First-principles data

H-transfer step from adsorbed CNH to the W(110) surface, CNH* → CN* + H* | RPBE//rev-vdW-DF2 (remark: not checked against measurements) | reaction energy (each species adsorbed separately): -0.83 eV
nickel monoaluminide (NiAl) in Pm3̄m, isolated 0.74 nm thick (111) slab, 9-atomic-layer slab, Al termination on both surfaces, ordered F overlayer adsorbed on the upper one at a coverage of 7.1 atoms/nm², 300 K, current ∥ [12̄1] | PBEsol on rescaled r²SCAN geometries (remark: not checked against measurements) | ballistic conductance per width: 8.99 G₀/nm | ballistic conductance per cross-sectional area: 0.937 ×10¹⁵ S/m² | ratio to the bulk's ballistic conductance per area: 0.893 | ratio to the bulk's conductivity (at the same constant relaxation time): 0.814 | ratio to the clean film's ballistic conductance (along the same crystal direction): 0.945
gas-phase dissociation PbH3⁺ → PbH2⁺ (as loosely held pieces) + H | ωB97M-V//ωB97X-D3(BJ) (remark: not checked against measurements) | dissociation energy at 0 K: 0.67 eV
ruthenium monoaluminide (RuAl) in Pm3̄m, (111) slab, 15.5 Å slab cleaved between layers 0.86 Å apart to expose Ru and Al on opposite faces, positions optimized in the 1×1 cell, ruthenium lying 2.44 Å below the highest atom of the aluminum face | r2SCAN (remark: r2SCAN probably overstates the clean faces' magnetism) | outward displacement from the bulk site: -0.03 Å | lateral displacement from the bulk site: 0.00 Å | Bader charge: -2.16 e | shortest Ru-Al distance: 2.439 Å | atomic magnetic moment: 0.00 μB